DFT results

crystal; space group; case; theory; only stable charge state q [e]
zinc-blende ZnSe; F-43m; Be on Zn's site; r2SCAN with HSE06 band edges; 0.00